Computed values

| formula | system | method | remark | result |
|---|---|---|---|---|
| Zn diffusion along the coincidence interface of Cu(111) with C-terminated 3C-SiC(-1-1-1) | periodic interface cell with 13:9 surface cells, 13.9° between the lattices, SiC strain -1.4% × -1.4% | PBEsol | the same calculation in r2SCAN missed its lab check; an idealized interface | migration barrier of the pair of substitutional Zn and a vacancy on Cu sites (along [-101]) 0.70 eV; migration barrier of the pair of substitutional Zn and a vacancy on Cu sites (along [1-21]) 0.70 eV |
| Zn diffusion along the Σ17 (410)[001] symmetric tilt grain boundary in fcc Cu | - | r2SCAN | this method missed its lab check | migration barrier of the pair of substitutional Zn and a vacancy on Cu sites (along [001]) 0.67 eV; migration barrier of the pair of substitutional Zn and a vacancy on Cu sites (along [1-40]) 0.87 eV; migration barrier of the Zn interstitial or interstitialcy (along [001]) 0.31 eV |